DFT results

PBEsol ΔSCF on r²SCAN+rVV10 geometries predicts that a Cl atom (in Cl3HTa; bonded to Ta; Cl-Ta 2.25 Å) of the adsorbed product of the step O-TaCl4* + SiH4 → O-TaHCl3* + SiH3Cl (earlier: TaCl5 binds at O-H and loses Cl as HCl) on low-cristobalite SiO2 (101) facet terminated by single silanols at 4.9/nm² (θ = 0.61 nm⁻²) (remark: not checked against measurements; the product may have lower forms) has a core-level Cl 2p3/2 binding-energy shift (relative to Cl bonded to Ta in gaseous TaCl5, the mean over its unlike such atoms) of -0.31 eV.